Calculated properties

LiIrF₆ (R-3, no. 148) was studied in DFT (LDA), where its near-Fermi-level density of states (DOS, window half-width ≈ 0.4 eV) equals 0.554 states/eV per atom, its spin polarization near the Fermi level equals -75.38 % and its max. atomic spin moment m_s equals 1.128 Bohr magnetons. Within DFT (PBEsol), the Au₃GaSn(001) surface (P2₁/m, no. 11) (film thickness 8.6 Å) is found to have a near-Fermi-level density of states (DOS, window half-width ≈ 0.2 eV) of 0.413 states/eV per atom.